DFT results

Q: What does DFT (r2SCAN) give for BaAu2Zn (No. 62)?
A: The reflectance (450 nm) is 54 %, the reflectance (550 nm) is 53 %, the reflectance (633 nm) is 57 % and the reflectance (650 nm) is 57 %.

Q: What does DFT (r2SCAN) give for Ti3VC2Sb2 (No. 156)?
A: The states at Fermi level with spin-orbit coupling is 0.43 per eV per atom.

Task: estimate the DFT (r2SCAN) result for Sc5Rh6Zn (No. 71).
Answer: plasma frequency 4.05 eV, rms Fermi velocity 5.94 ×10⁵ m/s, resistivity times mean free path 19.4 ×10⁻¹⁶ Ω m², lowest plasma frequency 3.72 eV, highest plasma frequency 4.46 eV and resistivity times mean free path along best axis 17.1 ×10⁻¹⁶ Ω m²

Q: What does DFT (r2SCAN) give for TlMo3Se3 (No. 176)?
A: The interband ε2 (0.5 eV) is 0.01, the interband ε2 (0.75 eV) is 0.06, the interband ε2 (1 eV) is 0.79, the interband ε2 (1.25 eV) is 0.74, the interband ε2 (1.5 eV) is 3.1 and the interband ε2 (2 eV) is 4.4.

Q: What does DFT (r2SCAN) give for Pd3Pt2Cu4 (No. 12)?
A: The mean interband ε2 from 800 to 2500 nm is 48.

Task: estimate the DFT (r2SCAN) result for K2Li2ZrS4 (No. 12).
Answer: energy of formation -1.66 eV per atom

Task: estimate the DFT (r2SCAN) result for Ti2FeCo2IrAl2 (P-4m2).
Answer: shear modulus 108 GPa, Young's modulus 272 GPa, Poisson ratio 0.25, density 8.36 g/cm³, hydrostatic bulk modulus 184 GPa and universal anisotropy index 0.39

Q: What does DFT (r2SCAN) give for Ba2F5 (No. 72)?
A: The shear modulus is 27.0 GPa, the Young's modulus is 70.7 GPa, the Poisson ratio is 0.31, the density is 5.18 g/cm³, the hydrostatic bulk modulus is 60.8 GPa and the universal anisotropy index is 0.08.

Q: What does DFT (r2SCAN) give for Ti3Ni2Cu3 (No. 189)?
A: The mean Bader basin volume (Ti) is 9.9 Å³, the mean Bader basin volume (Ni) is 15.3 Å³ and the mean Bader basin volume (Cu) is 15.7 Å³.

Q: What does DFT (r2SCAN) give for CsKMoO4 (No. 11)?
A: The mean electron mass is 3.90 electron masses.

Task: estimate the hybrid DFT (HSE06) result for Ag2GeSiTe4 (Fmm2).
Answer: calculated least direct gap 0.64 eV, calculated band gap with spin-orbit coupling 0.42 eV and calculated least direct gap with spin-orbit coupling 0.60 eV

Task: estimate the DFT (r2SCAN) result for La2MgCoZn (No. 123).
Answer: unscreened plasma energy of free electrons 3.51 eV, least unscreened plasma energy over polarisations 3.28 eV, lowest plasmon 11.35 eV, plasmonic quality −ε1/ε2 at 633 nm 0.46, sunlight absorbed by an opaque piece 38 % and daylight through a 10 nm film 32 %